- Fe4Co2NiIr (space group P4mm): r²SCAN crystal density 10.27 g/cm³, energy relative to the most stable decomposition products 55 meV atom⁻¹, cohesive energy E_c 5.12 eV/atom, density of states at the Fermi energy 0.75 per eV per atom
- KAuTe (space group P63/mmc): HSE crystal density 6.30 g/cm³
- Ti5GeSb2 (space group I4/mcm): r²SCAN crystal density 6.57 g/cm³, energy relative to the most stable decomposition products -23 meV atom⁻¹, cohesive energy E_c 4.71 eV/atom, density of states at the Fermi energy 0.80 per eV per atom
- Bi2Sr (space group P2_1/m): r2SCAN+rVV10 crystal density 8.27 g/cm³, energy relative to the most stable decomposition products -13 meV atom⁻¹, cohesive energy E_c 3.07 eV/atom, density of states at the Fermi energy 0.23 per eV per atom
- B2 ZnTi (space group Pm-3m): r2SCAN+rVV10 crystal density 6.25 g/cm³, energy relative to the most stable decomposition products 31 meV atom⁻¹, cohesive energy E_c 3.53 eV/atom, density of states at the Fermi energy 0.22 per eV per atom
- AlYBa2Se5 (space group P2_1/m): r2SCAN+rVV10 crystal density 4.93 g/cm³, energy relative to the most stable decomposition products 84 meV atom⁻¹, cohesive energy E_c 4.85 eV/atom
- NaBe2F5 (space group C2): r2SCAN+rVV10 crystal density 2.38 g/cm³, energy relative to the most stable decomposition products 39 meV atom⁻¹, cohesive energy E_c 5.04 eV/atom
- potassium tetrabromoplatinate(II) (space group P4/mmm): GGA-PBE crystal density 3.91 g/cm³, energy relative to the most stable decomposition products 8 meV atom⁻¹, cohesive energy E_c 2.97 eV/atom
- TcMoF7 (space group Cmmm): r2SCAN+U crystal density 4.25 g/cm³, energy relative to the most stable decomposition products 45 meV atom⁻¹
- Si3H3OBr7·H2O (space group P1): r2SCAN+D4 crystal density 2.68 g/cm³, energy relative to the most stable decomposition products 132 meV atom⁻¹
- RuMnLiBr6 (space group C2): r2SCAN+U+rVV10 crystal density 4.67 g/cm³, energy relative to the most stable decomposition products 6 meV atom⁻¹
- Mn5Zr5Si5H3 (space group Pmmn): r²SCAN crystal density 6.04 g/cm³, energy relative to the most stable decomposition products 6 meV atom⁻¹, cohesive energy E_c 4.83 eV/atom, density of states at the Fermi energy 0.31 per eV per atom
- BaCl3 (space group R-3m): GGA-PBE crystal density 3.71 g/cm³, energy relative to the most stable decomposition products 282 meV atom⁻¹, cohesive energy E_c 3.24 eV/atom, density of states at the Fermi energy 0.51 per eV per atom
- Mn2O5P (space group I4_1/amd): GGA-PBE crystal density 3.93 g/cm³, energy relative to the most stable decomposition products 10 meV atom⁻¹, cohesive energy E_c 5.21 eV/atom, density of states at the Fermi energy 0.20 per eV per atom
- PbSnS2 (space group R-3m): HSEsol crystal density 6.57 g/cm³, energy relative to the most stable decomposition products 52 meV atom⁻¹ [measured: PbSnS2 (teallite, Pnma): density = 6.36 g/cm³ (measured on mineral)]
- SnInRbI6 (space group Imma): r2SCAN+rVV10 crystal density 3.85 g/cm³, energy relative to the most stable decomposition products 165 meV atom⁻¹, cohesive energy E_c 2.43 eV/atom
- maricite-type sodium iron phosphate: r2SCAN+U crystal density 3.72 g/cm³, energy relative to the most stable decomposition products -38 meV atom⁻¹ [measured: density = 3.66 g/cm³ (maricite)]
- AgCSO3F3 (space group R3): r²SCAN crystal density 2.90 g/cm³, energy relative to the most stable decomposition products 164 meV atom⁻¹, cohesive energy E_c 4.02 eV/atom
- AuNa2RbO2 (space group Pnnm): r²SCAN crystal density 5.31 g/cm³, energy relative to the most stable decomposition products -19 meV atom⁻¹, cohesive energy E_c 3.19 eV/atom
- HfMoB4 (space group P6/mmm): r²SCAN crystal density 9.49 g/cm³, energy relative to the most stable decomposition products 102 meV atom⁻¹, cohesive energy E_c 6.78 eV/atom, density of states at the Fermi energy 0.35 per eV per atom
- V2TiSi6 (space group C222): r²SCAN crystal density 4.53 g/cm³, energy relative to the most stable decomposition products 13 meV atom⁻¹, cohesive energy E_c 5.15 eV/atom, density of states at the Fermi energy 0.32 per eV per atom
- Pt2CoS4 (space group Fd-3m): r²SCAN crystal density 8.08 g/cm³, energy relative to the most stable decomposition products 117 meV atom⁻¹, cohesive energy E_c 4.39 eV/atom, density of states at the Fermi energy 0.24 per eV per atom
- PtLiAsS2 (space group Cmc2_1): GGA-PBE crystal density 6.06 g/cm³, energy relative to the most stable decomposition products -3 meV atom⁻¹, cohesive energy E_c 3.94 eV/atom
- AgRbF3 (space group Pm-3m): r²SCAN crystal density 5.05 g/cm³, energy relative to the most stable decomposition products -31 meV atom⁻¹, cohesive energy E_c 3.32 eV/atom, density of states at the Fermi energy 0.28 per eV per atom
- Be12C3N4 (space group R3): GGA-PBE crystal density 2.54 g/cm³, energy relative to the most stable decomposition products 91 meV atom⁻¹, cohesive energy E_c 5.28 eV/atom
- CoYGeH2 (space group P6_3/mmc): r²SCAN crystal density 6.37 g/cm³, energy relative to the most stable decomposition products 11 meV atom⁻¹, cohesive energy E_c 4.04 eV/atom, density of states at the Fermi energy 0.53 per eV per atom
- GaZn3Cs2P4 (space group C222): r²SCAN crystal density 4.51 g/cm³, energy relative to the most stable decomposition products 37 meV atom⁻¹, cohesive energy E_c 2.68 eV/atom, density of states at the Fermi energy 0.28 per eV per atom
- K2MnCl2F4 (space group I4/mmm): r2SCAN+U crystal density 2.44 g/cm³, energy relative to the most stable decomposition products 9 meV atom⁻¹
- nickel metaborate (space group C2/c): PBE+U crystal density 4.29 g/cm³
- VCa2O4 (space group Cmce): r²SCAN crystal density 3.92 g/cm³, cohesive energy E_c 5.96 eV/atom, density of states at the Fermi energy 0.251 per eV per atom
- AlNaB2O5 (space group P2_1): r²SCAN crystal density 2.51 g/cm³, energy relative to the most stable decomposition products 41 meV atom⁻¹, cohesive energy E_c 6.18 eV/atom
- Bi6HgRh2 (space group R-3): r2SCAN+D4 crystal density 11.61 g/cm³, density of states at the Fermi energy 0.485 per eV per atom